amorphous Ni82P13Al5 by DFT-r2SCAN (remark: a learned potential made the glass; this method failed its lab check) => vibrational contribution to the thermal conductivity at room temperature 0.95 W/m-K
non-crystalline Fe0.43Co0.36B0.21 by DFT-r2SCAN (remark: a learned potential made the glass; this method failed its lab check) => vibrational contribution to the thermal conductivity at room temperature 0.95 W/m-K
non-crystalline Fe0.48Y0.19Co0.17Ga0.16 by DFT-r2SCAN (remark: a learned potential made the glass; this method failed its lab check) => vibrational contribution to the thermal conductivity at room temperature 0.65 W/m-K
amorphous Fe67B25P8 by DFT-r2SCAN (remark: a learned potential made the glass; this method failed its lab check) => vibrational contribution to the thermal conductivity at room temperature 0.81 W/m-K
amorphous Fe45Co28B15Zr12 by DFT-r2SCAN (remark: a learned potential made the glass; this method failed its lab check) => vibrational contribution to the thermal conductivity at room temperature 0.80 W/m-K
non-crystalline Co0.5Nb0.2Ni0.15Si0.15 by DFT-r2SCAN (remark: a learned potential made the glass; some cells are partly ordered; this method failed its lab check) => vibrational contribution to the thermal conductivity at room temperature 0.81 W/m-K
amorphous Co56P19Ge14Zr11 by DFT-r2SCAN (remark: a learned potential made the glass; this method failed its lab check) => vibrational contribution to the thermal conductivity at room temperature 0.71 W/m-K
non-crystalline Co0.6Zr0.12Mo0.08Si0.2 by DFT-r2SCAN (remark: a learned potential made the glass; this method failed its lab check) => vibrational contribution to the thermal conductivity at room temperature 0.72 W/m-K
non-crystalline Ni0.71Si0.06P0.23 by DFT-r2SCAN (remark: a learned potential made the glass; this method failed its lab check) => vibrational contribution to the thermal conductivity at room temperature 0.77 W/m-K
non-crystalline Co0.84Ta0.1W0.06 by DFT-r2SCAN (remark: a learned potential made the glass; some cells are partly ordered; this method failed its lab check) => vibrational contribution to the thermal conductivity at room temperature 0.75 W/m-K
non-crystalline Fe0.66Si0.2B0.14 by DFT-r2SCAN (remark: a learned potential made the glass; this method failed its lab check) => vibrational contribution to the thermal conductivity at room temperature 0.89 W/m-K
non-crystalline Fe0.7B0.06P0.17C0.07 by DFT-r2SCAN (remark: a learned potential made the glass; this method failed its lab check) => vibrational contribution to the thermal conductivity at room temperature 0.78 W/m-K
non-crystalline Fe0.67Hf0.13B0.2 by DFT-r2SCAN (remark: a learned potential made the glass; this method failed its lab check) => vibrational contribution to the thermal conductivity at room temperature 0.61 W/m-K
non-crystalline Fe0.66Co0.11Mo0.1B0.13 by DFT-r2SCAN (remark: a learned potential made the glass; this method failed its lab check) => vibrational contribution to the thermal conductivity at room temperature 0.91 W/m-K
non-crystalline Fe0.74Sc0.13B0.13 by DFT-r2SCAN (remark: a learned potential made the glass; this method failed its lab check) => vibrational contribution to the thermal conductivity at room temperature 0.86 W/m-K
non-crystalline Fe0.61Co0.27B0.12 by DFT-r2SCAN (remark: a learned potential made the glass; this method failed its lab check) => vibrational contribution to the thermal conductivity at room temperature 0.99 W/m-K
non-crystalline Fe0.62Ni0.05B0.33 by DFT-r2SCAN (remark: a learned potential made the glass; this method failed its lab check) => vibrational contribution to the thermal conductivity at room temperature 0.85 W/m-K
Fe0.29Co0.28B0.26P0.17 glass by DFT-r2SCAN (remark: a learned potential made the glass; this method failed its lab check) => vibrational contribution to the thermal conductivity at room temperature 0.77 W/m-K
non-crystalline Fe0.68Zr0.06B0.26 by DFT-r2SCAN (remark: a learned potential made the glass; this method failed its lab check) => vibrational contribution to the thermal conductivity at room temperature 0.81 W/m-K
non-crystalline Fe0.69Ni0.17P0.14 by DFT-r2SCAN (remark: a learned potential made the glass; some cells are partly ordered; this method failed its lab check) => vibrational contribution to the thermal conductivity at room temperature 0.90 W/m-K
non-crystalline Fe0.63Nb0.07Si0.18B0.12 by DFT-r2SCAN (remark: a learned potential made the glass; this method failed its lab check) => vibrational contribution to the thermal conductivity at room temperature 0.82 W/m-K
non-crystalline Fe0.85B0.1C0.05 by DFT-r2SCAN (remark: a learned potential made the glass; some cells are partly ordered; this method failed its lab check) => vibrational contribution to the thermal conductivity at room temperature 0.94 W/m-K
Ni0.72N0.28 glass by DFT-r2SCAN (remark: a learned potential made the glass; this method failed its lab check) => vibrational contribution to the thermal conductivity at room temperature 0.69 W/m-K
non-crystalline Fe0.48Co0.22B0.3 by DFT-r2SCAN (remark: a learned potential made the glass; this method failed its lab check) => vibrational contribution to the thermal conductivity at room temperature 0.92 W/m-K
non-crystalline Fe0.72Nb0.16B0.12 by DFT-r2SCAN (remark: a learned potential made the glass; this method failed its lab check) => vibrational contribution to the thermal conductivity at room temperature 0.81 W/m-K
non-crystalline Co–Fe–Y (40 at.% Co, 40 at.% Fe and 20 at.% Y) by DFT-r2SCAN (remark: a learned potential made the glass; this method failed its lab check) => vibrational contribution to the thermal conductivity at room temperature 0.64 W/m-K
non-crystalline Co0.84Ta0.16 by DFT-r2SCAN (remark: a learned potential made the glass; some cells are partly ordered; this method failed its lab check) => vibrational contribution to the thermal conductivity at room temperature 0.71 W/m-K
non-crystalline Fe0.73Ta0.12B0.15 by DFT-r2SCAN (remark: a learned potential made the glass; this method failed its lab check) => vibrational contribution to the thermal conductivity at room temperature 0.71 W/m-K
non-crystalline Co0.65Fe0.05B0.3 by DFT-r2SCAN (remark: a learned potential made the glass; this method failed its lab check) => vibrational contribution to the thermal conductivity at room temperature 0.94 W/m-K
amorphous Fe71Co18Nb11 by DFT-r2SCAN (remark: a learned potential made the glass; some cells are partly ordered; this method failed its lab check) => vibrational contribution to the thermal conductivity at room temperature 0.93 W/m-K
non-crystalline Fe0.79Co0.07B0.14 by DFT-r2SCAN (remark: a learned potential made the glass; some cells are partly ordered; this method failed its lab check) => vibrational contribution to the thermal conductivity at room temperature 0.99 W/m-K
non-crystalline Fe0.52Co0.28Zr0.2 by DFT-r2SCAN (remark: a learned potential made the glass; some cells are partly ordered; this method failed its lab check) => vibrational contribution to the thermal conductivity at room temperature 0.78 W/m-K